First-principles data

| Formula | Symmetry | Theory | Volume [Å³ per atom] |
|---|---|---|---|
| O20Ta2Ti3V4W | Cm, monoclinic | r2SCAN+U | 12.4 |
| divanadium nitride | P4_2/mnm, tetragonal | r²SCAN | 10.6 |